Computed values

We ran HSE06 on Rb₂CoO₃ (001) [Cmce, No. 64] (13.0 Å slab) (remark: not the ground state; doubtful: the cells may be in different spin or electronic states, so their differences needn't come from the stated change) and found that its CBM depth below vacuum is 2.7 eV.
We ran r2SCAN on neutral C at an interstitial site (Cᵢ) in fluorite-type plutonium dihydride (supercell size: 24 atoms) (remark: not the ground state) and found that its DOS within ~0.4 eV of EF is 0.889 states/eV per atom, its spin polarization P close to the Fermi level is 86.78 %, its total spin magnetic moment of the cell is 42.45 μ_B and its max. atomic spin moment ms is 4.365 μ_B.
When Mn₂Ga [Fmmm, No. 69] is calculated with PBEsol, the net magnetic moment μ is 1.1 μB per atom. Measurements on Mn2Ga (D022, I4/mmm) find a saturation moment per atom of 0.47 μB.
We ran HSE06 on Sn-site Bi (Bi_Sn) in Hf₃C₂Sn [P6₃/mmc, No. 194] (substituted fraction x = 1/6) and found that its ΔE_sub is 0.7 eV.
When ordered Sn₀.₄Ge₀.₆Se₀.₄Te₀.₆ (112̄0) [R3m, No. 160] (6.3 Å slab) is calculated with HSE06, the calculated direct band gap is 1.151 eV.
We ran PET-MAD-S 1.6 (machine-learned potential) on In₆GaN₇ [R3̄, No. 148] and found that its bulk modulus K is 190 GPa.
When InAl₂P₂As (010) [Cm, No. 8] (8.0 Å slab) is calculated with HSE06, the CBM depth below vacuum is 3.9 eV.
We ran r2SCAN+rVV10 on the (001) surface of CaBi2O4 [C2/m] (18.3 Å film) and found that its CBM depth below vacuum is 3.6 eV.
When Mn3Rh2Pt [P-3m1] is calculated with PBEsol+DMFT, the highest long-lived on-site d-electron moment in the paramagnetic (PM) phase is 3.858 μ_B and the max. d-shell μ_inst is 3.974 μ_B.
We ran PBEsol on HfFeP (100) [Pnma, No. 62] (6.2 Å slab) and found that its DOS within ~0.2 eV of EF is 0.851 states/eV per atom.
When the (110) surface of NaAlSe2 [I-42d] (7.0 Å film) is calculated with PBEsol, the ionisation energy is 5.4 eV.
We ran r2SCAN on VReCoPt [P2/m, No. 10] and found that its average volume per atom is 13 Å^3/atom.
When Co4CuAg5Al4 [P-1] is calculated with MACE-MPA-0 (machine-learned potential), the average volume per atom is 14 Å^3/atom.
We ran rev-vdW-DF2+U on rutile chromium dioxide (100) [P4₂/mnm, No. 136] (6.6 Å slab) and found that its net magnetic moment μ is 0.7 μB per atom.
When Ti4TaW13 [Cm] (far pair) is calculated with r2SCAN, the DOS within ~0.4 eV of EF is 0.749 states/eV per atom.
We ran HSE06 on SrLaAsS (112̄0) [R3m, No. 160] (6.5 Å slab) and found that its calculated direct band gap is 0.983 eV.
We ran PBEsol on NbMnFeAl [F4̄3m, No. 216] and found that its net magnetic moment μ is 0.2 μB per atom.
When PdAuCuSn₂ (112̄0) [P3m1, No. 156] (4.4 Å slab) is calculated with MACE-MPA-0 (machine-learned potential), the surface formation energy is 0.5 J m⁻².
We ran HSE06 on neutral Ar at an interstitial site (Arᵢ) in SrNiTeO₆ [P312, No. 149] (supercell size: 27 atoms) and found that its maximum atomic displacement in the host lattice is 0.623 Å.
We ran PBEsol on Al-site Si (Si_Al) in Nb₄AlC₂P [P6̄m2, No. 187] (substituted fraction x = 1/4) and found that its ΔE_sub is -0.1 eV.
We ran HSE06 on neutral antisite Ca on the Sn sublattice (Ca_Sn) in Ca₂ZnSn [P4/mmm, No. 123] (32-atom supercell, referenced to the pure elements) (remark: doubtful: it includes the strain energy of another functional's geometry) and found that its E_f is 1.7 eV.
When Sc₃Ir₂Cu [Cmmm, No. 65] is calculated with PBEsol, the DOS within ~0.4 eV of EF is 0.520 states/eV per atom.
We ran PBEsol on NiAuSnBi (112̄0) [P3m1, No. 156] (8.4 Å slab) and found that its surface formation energy is 0.9 J m⁻².
When calcium hydride fluoride (CaHF) [F4̄3m, No. 216] is calculated with LDA, the E_onset (α = 10 μm⁻¹) is 4.808 eV, the 589 nm reflectivity is 8.400 %, the n(589 nm) is 1.816, the k (589 nm) is 0.000, the n(193 nm) is 2.119 and the k (193 nm) is 0.517.
When Rb₂HgO₂ [I4/mmm, No. 139] is calculated with PBEsol, the ΔHf is -1.1 eV/atom.
We ran AM05 on the neutral Rh vacancy (V_Rh) in TaRhNi₄ [F4̄3m, No. 216] (supercell size: 24 atoms) and found that its DOS within ~0.4 eV of EF is 1.145 states/eV per atom.
We ran HSE06 on BaPt₃As (110) [Cmcm, No. 63] (10.9 Å slab) (remark: doubtful: it includes the strain energy of another functional's geometry) and found that its surface formation energy is 0.6 J m⁻².
When Rh-site Fe (Fe_Rh) in LiRhF₆ [R3̄, No. 148] (substituted fraction x = 1/4) is calculated with vdW-DF, the DOS within ~0.4 eV of EF is 0.417 states/eV per atom, the spin polarization P close to the Fermi level is -84.17 %, the total spin magnetic moment of the cell is 9 μ_B and the max. atomic spin moment ms is 2.294 μ_B.
When Al-site Hg (Hg_Al) in γ-titanium aluminide (substituted fraction x = 1/16) is calculated with r2SCAN, the a is 2.813 Å, the unit-cell edge length c is 4.087 Å, the ⟨d⟩ from the doped site to its 12 NNs is 2.885 Å and the relative variation of the volume per atom is 0.677 %.
We ran HSE06+D3(BJ) on ZrMoS₂Te₂ [Cm, No. 8] and found that its DOS within ~0.4 eV of EF is 0.380 states/eV per atom.
We ran PBEsol on a (100) film of YZnSn2 (about 9 Å thick, with In for the outermost Sn) and found that its DOS within ~0.2 eV of EF is 0.549 states/eV per atom.
When Au₃AgIn₅ (100) [I4̄m2, No. 119] (9.2 Å slab) is calculated with HSE06, the calculated band gap is 0.0 eV.